MACE-MPA-0 (machine-learned potential) gives Sr2Pb2Ge2Sb3As [Cm] a G_VRH of 13.92 GPa, a Young's modulus (Voigt–Reuss–Hill average) of 36.19 GPa, a maximum zone-centre phonon frequency ω_max of the modelled cell of 144.0 cm⁻¹, an enthalpy of mixing ΔH_mix from the Cm end members Sr2Ge4Sb3As and Sr2Pb4Sb3As of 18.69 meV per atom, a polycrystalline Poisson's ratio ν (Hill average) of 0.300 and a polycrystalline longitudinal sound velocity of 2.805 km s⁻¹. DFT (PBEsol) gives Sc5YO9 [P31m] a heat of formation of -3.5 eV per atom. r²SCANh+SOC predicts that LuAs2O4Cl [P4/mmm] has a calculated bandgap energy of 1.4 eV. r²SCAN+SOC predicts that YPt5Te [P4/mmm] has a V/N of 18 Å³ per atom.